Simulation summary

1. a-In-Zn-O (cation ratio In:Zn = 1:2), hydroxyl's O at interstitial H (charge +1): LAK with a full core hole on r²SCAN geometries (remark: such values missed their lab check; a learned potential made the glass; some sites aren't minima in HSE06; some sites include a lasting rearrangement of the glass) centroid of the O K-edge absorption (over 528 to 548 eV, with 1 eV broadening, calibrated to ZnO's measured peak, mean over the 3 sites where it's bonded to 2 In) 539.31 eV, centroid of the O K-edge absorption (over 528 to 548 eV, with 1 eV broadening, calibrated to ZnO's measured peak, mean over the 6 sites where it's bonded to 2 In and 1 Zn) 539.52 eV, centroid of the O K-edge absorption (over 528 to 548 eV, with 1 eV broadening, calibrated to ZnO's measured peak, mean over the 9 sites where it's bonded to 1 In and 2 Zn) 539.28 eV, centroid of the O K-edge absorption (over 528 to 548 eV, with 1 eV broadening, calibrated to ZnO's measured peak, mean over the 6 sites where it's bonded to 3 Zn) 539.79 eV, shift of the onset of the O K-edge absorption (relative to the same atom without the defect, mean over 27 sites) 1.84 eV, shift of the onset of the O K-edge absorption (relative to the same atom without the defect, lowest of 27 sites) 0.97 eV
2. a-Ga-Zn-O (cation ratio Ga:Zn = 5:1), random O atom, defects: none: r²SCAN with a full core hole (remark: such values missed their lab check; a learned potential made the glass) centroid of the O K-edge absorption (over 528 to 548 eV, with 1 eV broadening, calibrated to ZnO's measured peak, mean over the 26 sites where it's bonded to 3 Ga) 538.91 eV, centroid of the O K-edge absorption (over 528 to 548 eV, with 1 eV broadening, calibrated to ZnO's measured peak, mean over the 6 sites where it's bonded to 3 Ga and 1 Zn) 538.99 eV
3. amorphous oxide with a metal composition of In:Ga:Zn = 1:2:1, random O atom, defects: none: r²SCAN with a full core hole (remark: such values missed their lab check; a learned potential made the glass) centroid of the O K-edge absorption (over 528 to 548 eV, with 1 eV broadening, calibrated to ZnO's measured peak, mean over the 7 sites where it's bonded to 2 In and 1 Ga) 538.54 eV, centroid of the O K-edge absorption (over 528 to 548 eV, with 1 eV broadening, calibrated to ZnO's measured peak, mean over the 6 sites where it's bonded to 2 In, 1 Ga and 1 Zn) 538.60 eV, centroid of the O K-edge absorption (over 528 to 548 eV, with 1 eV broadening, calibrated to ZnO's measured peak, mean over the 14 sites where it's bonded to 1 In and 2 Ga) 538.63 eV, centroid of the O K-edge absorption (over 528 to 548 eV, with 1 eV broadening, calibrated to ZnO's measured peak, mean over the 4 sites where it's bonded to 1 In, 2 Ga and 1 Zn) 538.84 eV, centroid of the O K-edge absorption (over 528 to 548 eV, with 1 eV broadening, calibrated to ZnO's measured peak, mean over the 8 sites where it's bonded to 1 In, 1 Ga and 1 Zn) 538.47 eV, centroid of the O K-edge absorption (over 528 to 548 eV, with 1 eV broadening, calibrated to ZnO's measured peak, mean over the 4 sites where it's bonded to 1 In, 1 Ga and 2 Zn) 538.48 eV
4. amorphous In-Ga-Zn oxide (In:Ga:Zn = 3:2:1), O atom (of those within 4 Å) whose 1s level changes most at an O vacancy (charge 0): LAK with a full core hole on r²SCAN geometries (remark: such values missed their lab check; a learned potential made the glass; some sites may ionize in a larger cell; some sites aren't minima in HSE06; some sites include a lasting rearrangement of the glass) centroid of the O K-edge absorption (over 528 to 548 eV, with 1 eV broadening, calibrated to ZnO's measured peak, mean over the 3 sites where it's bonded to 3 In) 538.21 eV, centroid of the O K-edge absorption (over 528 to 548 eV, with 1 eV broadening, calibrated to ZnO's measured peak, mean over the 7 sites where it's bonded to 1 In, 1 Ga and 1 Zn) 538.50 eV, shift of the onset of the O K-edge absorption (relative to the same atom without the defect, mean over 32 sites) -0.33 eV, shift of the onset of the O K-edge absorption (relative to the same atom without the defect, lowest of 32 sites) -1.05 eV, shift of the onset of the O K-edge absorption (relative to the same atom without the defect, highest of 32 sites) 0.26 eV, scatter (1σ) of the shift of the onset of the O K-edge absorption (over 32 sites) 0.29 eV